Calculated properties

Compound & Symmetry & System & Method & Remark & Result \\
\hline
cubic TiRhCuPb & #216 & - & BEEF-vdW & without LO-TO splitting & highest zone-center phonon 170 cm-1 \\
rhombohedral CaZnGa2 & #166 & - & PET-OMAD-S (machine-learned potential) & - & formation energy -0.3 eV/atom \\
tetragonal KIF & #139 & - & DD-RSH-CAM & - & computed smallest direct gap 4.193 eV \\
InAlPSb & Pmm2 & on the lattice of InGaPSb & DFT-HSE06 & - & computed smallest direct gap 0.923 eV \\